Relaxed structures from a DFT study of Ca on Al's site at the threading edge (a-type) dislocation in AlN (P63mc)

They can include metastable forms and reference structures, such as a clean host or a free molecule. Learned potentials proposed many of the starting structures, and made any amorphous part.

The defect in the dipole's cell (Al339CaN340, charge +1, net moment 0.6 μB), relaxed in r2SCAN:
680
Lattice="26.4386 0 -0.0002 1.6211 26.9622 -0.0001 0 0 9.9566" pbc="T T T"
Al 18.053 19.369 0.001
Al 21.047 18.92 0.074
N 9 9.056 1.83
N 22.235 16.186 1.845
N 23.617 18.922 1.825
N 18.894 0.193 1.896
N 22.175 0.15 1.903
N 25.465 0.235 1.898
N 2.351 0.405 1.896
N 15.559 0.385 1.899
N 5.671 0.582 1.897
N 12.244 0.577 1.898
N 8.959 0.664 1.899
N 20.554 2.817 1.894
N 23.792 2.821 1.895
N 0.622 2.915 1.896
N 17.302 2.906 1.897
N 3.936 3.083 1.898
N 13.994 3.091 1.899
N 7.294 3.294 1.902
N 10.642 3.304 1.903
N 18.997 5.518 1.893
N 22.179 5.47 1.891
N 25.369 5.504 1.892
N 2.155 5.622 1.897
N 15.787 5.647 1.899
N 5.449 5.837 1.907
N 12.499 5.872 1.909
N 8.994 6.253 1.933
N 20.661 8.181 1.883
N 23.729 8.164 1.882
N 26.79 8.247 1.882
N 17.617 8.292 1.885
N 3.358 8.431 1.88
N 14.633 8.483 1.882
N 6.239 8.72 1.859
N 11.766 8.763 1.857
N 22.207 10.864 1.875
N 25.198 10.903 1.873
N 19.227 10.961 1.878
N 1.71 11.084 1.876
N 16.295 11.166 1.881
N 4.614 11.341 1.873
N 13.39 11.39 1.874
N 7.503 11.606 1.861
N 10.495 11.622 1.861
N 20.743 13.607 1.87
N 23.698 13.552 1.864
N 26.62 13.732 1.87
N 17.846 13.859 1.883
N 3.083 13.993 1.875
N 14.924 14.055 1.878
N 6.006 14.217 1.871
N 11.995 14.245 1.872
N 8.999 14.303 1.87
N 25.119 16.349 1.857
N 1.556 16.649 1.874
N 19.395 16.552 1.888
N 16.458 16.728 1.884
N 4.493 16.858 1.874
N 13.507 16.897 1.878
N 7.487 16.97 1.875
N 10.506 16.982 1.876
N 21.043 19.234 1.895
N 26.385 19.292 1.869
N 18.074 19.384 1.895
N 2.892 19.491 1.876
N 15.089 19.545 1.88
N 5.918 19.616 1.879
N 12.049 19.645 1.881
N 8.982 19.669 1.88
N 24.065 21.761 1.9
N 19.946 22.021 1.938
N 27.39 22.025 1.891
N 16.848 22.14 1.896
N 4.178 22.196 1.888
N 7.368 22.3 1.887
N 10.535 22.327 1.888
N 13.69 22.273 1.89
N 22.136 24.419 1.921
N 25.493 24.5 1.902
N 18.744 24.643 1.902
N 2.4 24.7 1.895
N 15.43 24.84 1.893
N 5.694 24.867 1.893
N 8.947 24.963 1.893
N 12.179 24.955 1.894
Al 18.916 2.005 2.472
Al 22.172 1.961 2.475
Al 25.441 2.036 2.475
Al 2.308 2.195 2.476
Al 15.614 2.181 2.475
Al 5.641 2.378 2.477
Al 12.288 2.378 2.476
Al 8.968 2.472 2.478
Al 20.578 4.616 2.476
Al 23.779 4.618 2.477
Al 0.563 4.706 2.478
Al 17.369 4.705 2.478
Al 3.832 4.866 2.483
Al 14.108 4.878 2.482
Al 7.178 5.07 2.508
Al 10.753 5.09 2.501
Al 19.105 7.314 2.48
Al 22.19 7.264 2.479
Al 25.285 7.297 2.48
Al 1.919 7.41 2.482
Al 16.054 7.44 2.483
Al 4.923 7.599 2.484
Al 13.072 7.633 2.482
Al 7.76 7.895 2.483
Al 10.261 7.921 2.485
Al 20.691 9.97 2.48
Al 23.713 9.951 2.478
Al 26.725 10.037 2.479
Al 17.701 10.089 2.481
Al 3.244 10.229 2.479
Al 14.764 10.288 2.48
Al 6.146 10.502 2.477
Al 11.866 10.54 2.478
Al 9.004 10.759 2.48
Al 22.208 12.639 2.477
Al 19.23 12.745 2.481
Al 25.205 12.679 2.475
Al 1.706 12.876 2.475
Al 16.32 12.97 2.479
Al 4.612 13.133 2.475
Al 13.404 13.181 2.478
Al 7.523 13.361 2.479
Al 10.485 13.376 2.479
Al 23.72 15.305 2.474
Al 20.725 15.37 2.483
Al 26.639 15.512 2.472
Al 17.86 15.663 2.484
Al 3.088 15.787 2.475
Al 14.932 15.849 2.479
Al 6.019 15.993 2.477
Al 11.986 16.021 2.478
Al 9 16.074 2.478
Al 22.247 17.894 2.478
Al 25.099 18.11 2.461
Al 1.487 18.443 2.474
Al 19.484 18.371 2.498
Al 16.53 18.523 2.48
Al 4.441 18.643 2.475
Al 13.542 18.684 2.475
Al 7.464 18.752 2.475
Al 10.51 18.764 2.475
Al 22.767 20.446 2.47
Al 25.868 21.028 2.46
Al 18.363 21.162 2.458
Al 2.628 21.262 2.466
Al 15.229 21.332 2.463
Al 5.805 21.398 2.47
Al 12.098 21.432 2.473
Al 8.96 21.454 2.472
Al 23.851 23.585 2.466
Al 20.373 23.736 2.492
Al 27.225 23.807 2.468
Al 17.029 23.924 2.457
Al 4.088 23.98 2.47
Al 7.341 24.088 2.472
Al 10.56 24.117 2.472
Al 13.776 24.062 2.47
Al 22.15 26.267 2.472
Al 25.456 26.315 2.473
Al 18.806 26.449 2.458
Al 2.346 26.49 2.473
Al 15.484 26.633 2.47
Al 5.664 26.657 2.473
Al 8.949 26.759 2.473
Al 12.205 26.752 2.473
N 7.737 7.821 4.344
N 10.282 7.839 4.344
N 9.006 10.725 4.335
N 23.727 15.283 4.347
N 22.233 17.847 4.329
N 25.088 18.094 4.33
N 18.913 2.03 4.386
N 22.171 1.979 4.386
N 25.443 2.061 4.384
N 2.313 2.227 4.386
N 15.609 2.216 4.385
N 5.651 2.413 4.391
N 12.28 2.411 4.391
N 8.969 2.501 4.393
N 20.579 4.63 4.38
N 23.779 4.633 4.38
N 0.563 4.726 4.382
N 17.369 4.723 4.383
N 3.836 4.893 4.388
N 14.106 4.904 4.389
N 7.215 5.12 4.398
N 10.729 5.13 4.398
N 19.107 7.313 4.373
N 22.19 7.266 4.372
N 25.283 7.299 4.371
N 1.913 7.406 4.37
N 16.062 7.431 4.371
N 4.908 7.579 4.364
N 13.09 7.609 4.364
N 23.715 9.944 4.366
N 20.687 9.961 4.367
N 26.733 10.025 4.365
N 17.693 10.072 4.369
N 3.255 10.208 4.366
N 14.757 10.264 4.369
N 6.154 10.473 4.358
N 11.861 10.51 4.357
N 22.205 12.627 4.361
N 19.215 12.725 4.366
N 25.217 12.663 4.359
N 1.724 12.855 4.363
N 16.308 12.947 4.37
N 4.629 13.108 4.363
N 13.391 13.158 4.365
N 7.533 13.338 4.354
N 10.478 13.353 4.354
N 20.709 15.344 4.358
N 26.651 15.494 4.356
N 17.856 15.643 4.374
N 3.101 15.765 4.364
N 14.926 15.832 4.37
N 6.028 15.976 4.362
N 11.979 16.004 4.364
N 9.001 16.061 4.361
N 19.505 18.345 4.382
N 1.478 18.424 4.363
N 16.544 18.515 4.375
N 4.438 18.633 4.368
N 7.463 18.746 4.368
N 13.544 18.674 4.371
N 10.509 18.758 4.369
N 22.664 20.522 4.382
N 25.828 21.034 4.388
N 18.402 21.17 4.398
N 2.611 21.268 4.381
N 15.239 21.332 4.373
N 5.798 21.406 4.378
N 12.102 21.435 4.377
N 8.959 21.461 4.376
N 23.846 23.595 4.394
N 20.368 23.749 4.422
N 27.219 23.828 4.386
N 4.086 24.002 4.383
N 17.03 23.95 4.378
N 7.342 24.108 4.381
N 10.561 24.133 4.381
N 13.777 24.078 4.382
N 22.142 26.281 4.392
N 25.456 26.338 4.389
N 2.348 26.521 4.385
N 18.801 26.494 4.374
N 5.669 26.688 4.386
N 15.481 26.665 4.386
N 8.952 26.784 4.386
N 12.204 26.776 4.386
Al 5.433 5.84 4.945
Al 12.519 5.871 4.943
Al 8.995 6.278 4.867
Al 23.585 18.904 4.948
Al 18.888 0.226 4.964
Al 22.171 0.174 4.96
Al 25.468 0.265 4.962
Al 2.353 0.435 4.963
Al 15.553 0.422 4.961
Al 5.673 0.604 4.962
Al 12.242 0.599 4.962
Al 8.96 0.679 4.961
Al 20.554 2.837 4.963
Al 23.792 2.841 4.962
Al 0.621 2.939 4.962
Al 17.302 2.93 4.961
Al 3.934 3.107 4.961
Al 13.995 3.114 4.96
Al 7.296 3.316 4.956
Al 10.642 3.322 4.956
Al 19.003 5.527 4.961
Al 22.179 5.48 4.962
Al 25.364 5.516 4.961
Al 2.143 5.633 4.959
Al 15.801 5.654 4.958
Al 20.662 8.178 4.965
Al 23.728 8.162 4.965
Al 26.787 8.243 4.965
Al 17.622 8.284 4.966
Al 3.35 8.421 4.966
Al 14.643 8.47 4.966
Al 6.239 8.7 4.961
Al 11.767 8.74 4.961
Al 9.003 9.011 4.958
Al 19.219 10.945 4.969
Al 22.205 10.853 4.968
Al 25.205 10.891 4.966
Al 1.72 11.068 4.965
Al 16.287 11.147 4.967
Al 4.625 11.323 4.964
Al 13.383 11.372 4.966
Al 7.515 11.585 4.966
Al 10.487 11.601 4.966
Al 23.706 13.532 4.967
Al 20.732 13.584 4.971
Al 26.636 13.714 4.964
Al 17.832 13.835 4.967
Al 3.101 13.972 4.963
Al 14.911 14.037 4.968
Al 6.022 14.2 4.965
Al 11.984 14.229 4.967
Al 9.001 14.291 4.965
Al 22.235 16.15 4.967
Al 25.125 16.332 4.962
Al 19.389 16.517 4.972
Al 1.568 16.626 4.963
Al 16.451 16.716 4.972
Al 4.503 16.842 4.966
Al 13.5 16.884 4.969
Al 7.491 16.962 4.966
Al 10.504 16.974 4.967
Al 21.09 19.127 4.991
Al 26.36 19.266 4.965
Al 18.094 19.376 4.985
Al 2.88 19.479 4.968
Al 15.094 19.538 4.974
Al 5.914 19.613 4.967
Al 12.051 19.642 4.968
Al 8.982 19.668 4.967
Al 24.055 21.774 4.958
Al 27.379 22.038 4.963
Al 4.174 22.21 4.965
Al 16.835 22.16 4.967
Al 7.368 22.311 4.965
Al 10.538 22.335 4.965
Al 13.696 22.279 4.965
Al 22.146 24.454 4.97
Al 25.497 24.531 4.963
Al 2.401 24.728 4.964
Al 18.699 24.725 4.963
Al 5.696 24.889 4.964
Al 15.425 24.864 4.965
Al 8.949 24.978 4.963
Al 12.18 24.969 4.963
Al 19.834 22.123 5.137
N 6.239 8.72 6.837
N 11.766 8.764 6.835
N 9 9.056 6.808
N 7.504 11.606 6.839
N 10.495 11.623 6.839
N 23.699 13.549 6.841
N 20.743 13.606 6.849
N 26.621 13.731 6.848
N 6.006 14.217 6.849
N 8.999 14.303 6.848
N 22.238 16.177 6.822
N 25.121 16.347 6.837
N 23.625 18.917 6.805
N 26.383 19.291 6.847
N 18.89 0.194 6.882
N 22.175 0.153 6.873
N 25.465 0.236 6.875
N 2.351 0.405 6.874
N 15.554 0.395 6.873
N 5.67 0.582 6.876
N 12.242 0.58 6.876
N 8.958 0.665 6.878
N 20.554 2.817 6.873
N 23.793 2.822 6.872
N 0.622 2.915 6.874
N 17.301 2.908 6.875
N 3.936 3.083 6.876
N 13.992 3.095 6.877
N 7.294 3.294 6.88
N 10.641 3.305 6.881
N 18.997 5.519 6.871
N 22.179 5.47 6.869
N 25.369 5.504 6.87
N 2.155 5.622 6.876
N 15.787 5.647 6.878
N 5.449 5.837 6.885
N 12.498 5.873 6.887
N 8.995 6.253 6.911
N 20.661 8.181 6.862
N 23.729 8.163 6.861
N 26.79 8.247 6.86
N 17.617 8.292 6.863
N 3.358 8.431 6.858
N 14.633 8.484 6.86
N 22.207 10.864 6.853
N 25.199 10.902 6.851
N 19.227 10.961 6.856
N 1.71 11.084 6.854
N 16.295 11.166 6.859
N 4.614 11.341 6.851
N 13.39 11.391 6.852
N 17.847 13.859 6.86
N 3.083 13.993 6.853
N 14.925 14.056 6.856
N 11.995 14.245 6.85
N 1.556 16.649 6.852
N 19.399 16.553 6.867
N 16.458 16.731 6.858
N 4.493 16.858 6.853
N 13.508 16.898 6.856
N 7.487 16.97 6.853
N 10.506 16.982 6.854
N 21.066 19.244 6.871
N 18.079 19.383 6.85
N 2.891 19.491 6.854
N 15.092 19.548 6.863
N 5.917 19.616 6.857
N 12.05 19.645 6.859
N 8.982 19.669 6.858
N 24.066 21.761 6.877
N 19.954 22.027 6.947
N 27.389 22.025 6.868
N 4.178 22.196 6.866
N 16.828 22.153 6.852
N 7.368 22.3 6.865
N 10.535 22.327 6.865
N 13.688 22.273 6.864
N 22.151 24.429 6.875
N 25.494 24.501 6.881
N 2.4 24.7 6.873
N 18.704 24.685 6.858
N 15.424 24.845 6.872
N 5.694 24.866 6.871
N 8.946 24.963 6.871
N 12.177 24.955 6.871
Al 22.245 17.888 7.434
Al 25.103 18.106 7.447
Al 22.748 20.445 7.418
Al 25.863 21.03 7.435
Al 2.627 21.263 7.444
Al 5.805 21.398 7.448
Al 23.848 23.586 7.446
Al 27.225 23.807 7.447
Al 4.088 23.98 7.448
Al 7.341 24.088 7.45
Al 25.455 26.317 7.449
Al 18.915 2.009 7.455
Al 22.174 1.962 7.452
Al 25.441 2.036 7.453
Al 2.308 2.195 7.454
Al 15.611 2.187 7.456
Al 5.641 2.378 7.456
Al 12.287 2.38 7.455
Al 8.968 2.473 7.456
Al 20.578 4.616 7.455
Al 23.779 4.618 7.455
Al 0.563 4.706 7.457
Al 17.369 4.706 7.457
Al 3.832 4.866 7.461
Al 14.107 4.88 7.461
Al 7.177 5.07 7.486
Al 10.752 5.09 7.479
Al 19.105 7.314 7.459
Al 22.19 7.264 7.457
Al 25.285 7.297 7.458
Al 1.919 7.41 7.461
Al 16.054 7.44 7.461
Al 4.923 7.599 7.462
Al 13.071 7.634 7.461
Al 7.76 7.895 7.461
Al 10.261 7.921 7.463
Al 20.691 9.97 7.458
Al 23.713 9.95 7.456
Al 26.725 10.037 7.457
Al 17.7 10.089 7.459
Al 3.245 10.229 7.457
Al 14.764 10.288 7.458
Al 6.146 10.502 7.455
Al 11.866 10.541 7.456
Al 9.004 10.759 7.458
Al 22.208 12.638 7.455
Al 19.23 12.745 7.458
Al 25.206 12.678 7.453
Al 1.707 12.876 7.454
Al 16.321 12.97 7.456
Al 4.612 13.133 7.454
Al 13.404 13.181 7.456
Al 7.523 13.361 7.457
Al 10.485 13.376 7.458
Al 23.722 15.301 7.451
Al 20.726 15.368 7.458
Al 26.64 15.51 7.451
Al 17.861 15.663 7.455
Al 3.089 15.787 7.453
Al 14.933 15.85 7.457
Al 6.019 15.993 7.455
Al 11.986 16.021 7.457
Al 9 16.075 7.456
Al 1.487 18.443 7.452
Al 19.498 18.375 7.452
Al 16.536 18.523 7.463
Al 4.441 18.643 7.453
Al 13.543 18.684 7.456
Al 7.464 18.752 7.453
Al 10.51 18.764 7.454
Al 18.323 21.159 7.476
Al 15.224 21.336 7.46
Al 12.097 21.432 7.451
Al 8.959 21.454 7.45
Al 20.358 23.804 7.452
Al 17.02 23.93 7.454
Al 10.559 24.117 7.451
Al 13.772 24.062 7.451
Al 22.156 26.27 7.454
Al 2.346 26.49 7.451
Al 18.794 26.464 7.465
Al 15.482 26.637 7.452
Al 5.664 26.657 7.451
Al 8.949 26.759 7.452
Al 12.205 26.752 7.451
N 25.284 7.3 9.349
N 1.914 7.406 9.348
N 16.062 7.43 9.35
N 4.908 7.579 9.342
N 13.089 7.608 9.342
N 7.737 7.82 9.322
N 10.281 7.838 9.321
N 23.716 9.943 9.344
N 20.687 9.96 9.346
N 26.734 10.024 9.343
N 17.692 10.07 9.347
N 3.255 10.208 9.344
N 14.755 10.262 9.347
N 6.154 10.473 9.336
N 11.859 10.508 9.336
N 9.005 10.725 9.314
N 22.206 12.624 9.339
N 19.213 12.721 9.343
N 25.22 12.66 9.337
N 1.724 12.855 9.341
N 16.303 12.94 9.348
N 4.629 13.109 9.341
N 13.387 13.154 9.343
N 7.533 13.338 9.332
N 10.477 13.353 9.333
N 20.708 15.337 9.337
N 23.733 15.273 9.324
N 26.65 15.496 9.335
N 17.84 15.624 9.348
N 3.101 15.765 9.342
N 14.915 15.821 9.347
N 6.028 15.976 9.34
N 11.976 16.003 9.342
N 9 16.061 9.34
N 22.259 17.819 9.292
N 25.085 18.1 9.314
N 1.478 18.425 9.341
N 4.437 18.633 9.346
N 7.462 18.746 9.346
N 13.535 18.672 9.349
N 10.506 18.758 9.347
N 22.691 20.542 9.339
N 18.245 21.077 9.325
N 20.424 23.97 9.318
N 18.911 2.034 9.365
N 22.182 1.995 9.363
N 25.446 2.064 9.363
N 2.313 2.228 9.364
N 15.605 2.216 9.366
N 5.651 2.413 9.37
N 12.28 2.41 9.37
N 8.968 2.501 9.371
N 20.579 4.631 9.359
N 23.782 4.638 9.358
N 0.564 4.727 9.36
N 17.369 4.722 9.362
N 3.836 4.893 9.366
N 14.105 4.904 9.368
N 7.215 5.12 9.376
N 10.729 5.13 9.376
N 19.107 7.312 9.351
N 22.19 7.266 9.35
N 19.469 18.306 9.351
N 16.518 18.48 9.355
N 25.838 21.038 9.366
N 2.613 21.269 9.36
N 15.212 21.339 9.363
N 5.798 21.406 9.356
N 12.093 21.437 9.355
N 8.956 21.461 9.354
N 23.844 23.607 9.377
N 27.221 23.831 9.364
N 17.039 23.944 9.367
N 4.087 24.003 9.361
N 7.341 24.108 9.36
N 10.559 24.134 9.36
N 13.775 24.08 9.361
N 22.181 26.338 9.372
N 25.463 26.346 9.366
N 2.35 26.522 9.363
N 18.785 26.497 9.373
N 5.669 26.689 9.364
N 15.479 26.663 9.365
N 8.951 26.785 9.364
N 12.203 26.777 9.364
Ca 20.459 21.736 9.619
Al 8.995 6.278 9.846
Al 18.887 0.221 9.931
Al 22.187 0.196 9.943
Al 25.472 0.268 9.94
Al 2.354 0.436 9.941
Al 15.554 0.415 9.941
Al 5.673 0.605 9.94
Al 12.243 0.596 9.94
Al 8.96 0.68 9.94
Al 20.555 2.837 9.939
Al 23.797 2.849 9.941
Al 0.623 2.941 9.94
Al 17.301 2.928 9.939
Al 3.935 3.108 9.94
Al 13.995 3.114 9.939
Al 7.296 3.316 9.935
Al 10.642 3.322 9.934
Al 19.002 5.526 9.94
Al 22.18 5.48 9.94
Al 25.366 5.518 9.94
Al 2.144 5.633 9.937
Al 15.801 5.653 9.936
Al 5.434 5.84 9.924
Al 12.519 5.87 9.922
Al 20.662 8.177 9.944
Al 23.729 8.162 9.943
Al 26.788 8.243 9.943
Al 17.621 8.283 9.944
Al 3.351 8.422 9.944
Al 14.642 8.469 9.945
Al 6.239 8.701 9.939
Al 11.766 8.739 9.939
Al 9.002 9.011 9.937
Al 19.218 10.942 9.947
Al 22.206 10.851 9.946
Al 25.206 10.889 9.945
Al 1.72 11.068 9.943
Al 16.285 11.142 9.945
Al 4.625 11.323 9.943
Al 13.381 11.37 9.945
Al 7.515 11.585 9.944
Al 10.486 11.601 9.944
Al 23.709 13.526 9.946
Al 20.73 13.577 9.95
Al 26.636 13.715 9.942
Al 17.826 13.823 9.946
Al 3.101 13.972 9.942
Al 14.907 14.031 9.946
Al 6.021 14.2 9.943
Al 11.982 14.228 9.945
Al 9.001 14.291 9.943
Al 22.242 16.128 9.947
Al 25.124 16.335 9.94
Al 19.365 16.482 9.95
Al 1.568 16.627 9.941
Al 4.502 16.843 9.944
Al 13.496 16.883 9.946
Al 7.49 16.962 9.944
Al 10.502 16.974 9.945
Al 23.578 18.93 9.917
Al 26.362 19.268 9.944
Al 2.88 19.48 9.947
Al 15.088 19.539 9.944
Al 5.913 19.613 9.946
Al 12.047 19.643 9.945
Al 8.98 19.669 9.945
Al 24.08 21.782 9.93
Al 27.385 22.041 9.941
Al 16.866 22.131 9.94
Al 4.175 22.21 9.943
Al 7.367 22.311 9.943
Al 10.535 22.336 9.943
Al 13.689 22.281 9.945
Al 22.13 24.521 9.939
Al 25.498 24.538 9.94
Al 2.402 24.729 9.942
Al 18.767 24.672 9.933
Al 5.696 24.889 9.942
Al 15.437 24.855 9.939
Al 8.949 24.979 9.941
Al 12.18 24.97 9.941
Al 16.438 16.7 9.952
